Within MACE-MPA-0+D3(BJ) (machine-learned potential), ordered Cd0.75Zn0.25S0.75Te0.25 (Pm, monoclinic) (+0.5% biaxial strain parallel to (010)) is found to have a min. optical phonon freq. at Γ (imag. as negative) of 37.15 cm^-1.
Within DFT-HSE06, RuCu2 (Immm, orthorhombic) (remark: doubtful: it includes the strain energy of another functional's geometry) is found to have a ΔH_f of 0.36 eV per atom.
Within DFT (LDA), InAu2Sb (Pm, monoclinic) (uniaxially strained by +1.5% along [010]) is found to have a density of electronic states g(E) within roughly 0.2 eV on either side of the Fermi level of 0.404 states/eV per atom and a ⟨v_F⟩ of 9.025 10⁵ m/s.
Within PET-MAD-S 1.6+D3(BJ) (machine-learned potential), ZrSn3S7Se (P3m1) (+3.38% shear strain between [11-20] and [1-100]) (remark: without LO-TO splitting) is found to have a highest Γ-point phonon frequency of 364 cm^-1.
Within r²SCAN+SOC, Ca2IrRhN2 (Pmmm, orthorhombic) is found to have a ΔH_f of -0.73 eV per atom.
Cu3Sn4 (C2/m, monoclinic) (applied [100]–[010] shear of +3.38%) was studied in DFT-PBEsol (remark: without LO-TO splitting), where its highest Γ-point phonon frequency equals 189 cm^-1.
HfO2 (P4_2/nmc, tetragonal) (uniaxially strained by +1.5% along [001]) was studied in DFT-HSE06, where its calculated electronic band gap equals 6.38 eV. Experimentally, unstrained HfO2 (phase not stated) has a band gap of 5.9 eV.
CaRhO6I (P312, trigonal) was studied in DFT-r2SCAN, where its atomic volume equals 12.9 Å³/atom.
Within RPA@PBEsol, LaZrCo2 (P4/mmm, tetragonal) (remark: doubtful: it includes the strain energy of another functional's geometry) is found to have a ΔH_f of 0.00 eV per atom.
Within DFT-r2SCAN, ordered Sc0.25In0.25Al0.5N (P-4m2, tetragonal) is found to have an orientationally averaged effective hole mass (harmonic average) of 1.011 mₑ.
Within DFT-PBEsol, ordered In0.2Ga0.8As0.2Sb0.8 (R3m, rhombohedral) (remark: without LO-TO splitting) is found to have a highest Γ-point phonon frequency of 242 cm^-1.
Within r²SCAN+rVV10, SrTa2S5O (Cm, monoclinic) (uniaxially strained by +1% along [001]) is found to have an E_strained − E_unstrained of 0.239 meV per atom and an applied uniaxial stress (σ > 0 for tension) of 0.355 GPa.
ordered Al0.25Sc0.25In0.5N (Cm, monoclinic) was studied in DFT-r2SCAN (remark: doubtful), where its orientationally averaged effective hole mass (harmonic average) equals 0.698 mₑ.
ordered Hf0.5Zr0.5O2 (P-4m2, tetragonal) (applied [001]–[110] shear of +1.5%) was studied in DFT-r2SCAN, where its min. optical phonon freq. at Γ (imag. as negative) equals 82.71 cm^-1, its mean phonon thermal conductivity κ_ph at a temperature of 300 K equals 3.543 W m⁻¹ K⁻¹, its lattice contribution to the thermal conductivity normal to the c axis at 300 K equals 3.856 W m⁻¹ K⁻¹, its lattice contribution to the c-axis thermal conductivity at 300 K equals 2.917 W m⁻¹ K⁻¹ and its lattice thermal conductivity (κ_xx + κ_yy + κ_zz)/3 at 300 K with one isotope per element equals 3.547 W m⁻¹ K⁻¹.
SrO (P6_3/mmc, hexagonal) (wurtzite starting geometry) was studied in GW (G0W0@r²SCAN), where its calculated electronic band gap equals 4.16 eV. Experimentally, SrO (Fm-3m) has a band gap of 5.8 eV.
Within MACE-MPA-0 (machine-learned potential), YNiAs (P6_3/mmc, hexagonal) is found to have a ΔH_f of -1.07 eV per atom.
CdCo2P2 (I4/mmm, tetragonal) was studied in vdW-DF3-opt1 (remark: without LO-TO splitting), where its highest Γ-point phonon frequency equals 463 cm^-1.
Within PET-OMAD-S (machine-learned potential), Cd3Mg2STe4 (R3m) (remark: without LO-TO splitting) is found to have a highest Γ-point phonon frequency of 351 cm^-1.
TiTaWMo (Cmm2) was studied in DFT-PBEsol, where its calculated electronic band gap equals 0.00 eV.
Within DFT-PBEsol, ordered CaZn1.5Cd0.5Se2Te (P1, triclinic) is found to have an orientationally averaged effective hole mass (harmonic average) of 0.333 mₑ, a Voigt–Reuss–Hill shear modulus of 16.86 GPa, a VRH-averaged elastic modulus E of 44.59 GPa, a Hill-averaged Poisson ratio of 0.322 and a polycrystalline longitudinal sound velocity of 3.543 km s⁻¹.
Within PET-MAD-S 1.6 (machine-learned potential), PtPd2In3 (P4/mmm, tetragonal) is found to have a K_0 of 117 GPa.
Within SevenNet-0+D3(BJ) (machine-learned potential), TiAs2O6Br2 (P-3, trigonal) (remark: doubtful: the cells may differ in a second way, such as a distortion that only some of them made, so their differences needn't come from the stated change; without LO-TO splitting) is found to have a highest Γ-point phonon frequency of 882 cm^-1.
Within DFT-PBEsol, Ga2SbSe4 (I4/m, tetragonal) is found to have a K_0 of 24 GPa.
SrCa2Al (P4mm) was studied in DFT (LDA), where its ΔH_f equals -0.09 eV per atom.